Sn4As3 (space group R-3m) was studied in GGA-PBEsol, where its formation energy per atom equals -0.09 eV/atom.